Calculated properties

PBEsol+DMFT run on ZnMn2Hf2 (Immm, orthorhombic) finished: computed band gap = 0.00 eV
B3PW91 run on BiInZn3Se6 (R3, rhombohedral), in the unit cell of Zn3TlInSe6 finished: computed band gap = 2.29 eV
HSE run on Au6LuY (Pmm2, orthorhombic), uniaxially strained by -0.75% along [001] finished: computed band gap = 0.00 eV
GGA-PBEsol run on purple plague (gold dialuminide), +1% biaxial strain parallel to (111) finished: computed band gap = 0.00 eV; vs experimental value: unstrained AuAl2 (Fm-3m): band gap 0 eV (a metal, no gap)
PBEsol+DMFT run on MoMnPt4Al2 (P4mm) finished: computed band gap = 0.00 eV
HSEsol run on KLaHf2O6 (Amm2) finished: computed band gap = 5.00 eV
HSE run on CuInO (P21/m, monoclinic), at a pressure of 4.5 GPa finished: computed band gap = 0.00 eV
HISS run on Sb2CrO2S3 (I4/mmm, tetragonal), collinear AFM, moments changing sign from one (110) plane to the next finished: computed band gap = 0.00 eV
HSE run on SnRaLiNaSe4 (I-4, tetragonal) finished: computed band gap = 2.95 eV
HISS run on V6AlSn (Pm-3) finished: computed band gap = 0.00 eV
LDA run on SnSrF6 (R-3m, rhombohedral) finished: computed band gap = 4.57 eV
LDA (VWN) run on Ag5Pd4 (C2/m, monoclinic), +1.5% biaxial strain parallel to (001) finished: computed band gap = 0.00 eV
SCAN+rVV10 run on YTaN2 (P3m1), P3m1 order with 12% unlike pairs finished: computed band gap = 0.00 eV
LDA run on Li2Si3O7 (Pbcm), -1.6% uniaxial strain along [100] finished: computed band gap = 5.37 eV
r²SCAN run on La3B2C2N2 (C2/m, monoclinic), +1% biaxial strain parallel to (100) finished: computed band gap = 0.00 eV
HSE run on FeLaSi3 (I4mm, tetragonal) finished: computed band gap = 0.00 eV